Simulation summary

Ag₄Pt₅Ti₃ (Cm) by EAM (force field) => volume 16.0 Å^3/atom